First-principles data

| crystal | theory | remark | log10 of the high-pressure-limit rate constant in s⁻¹ at 300 °C | log10 of the high-pressure-limit rate constant in s⁻¹ at 400 °C |
|---|---|---|---|---|
| the gas-phase reaction In(NMe2)3 → InH(NMe2)2 + MeN=CH2 | transition-state theory on CCSD(T)//PBE0-D3(BJ) | not checked against measurements | -1.4 | 0.8 |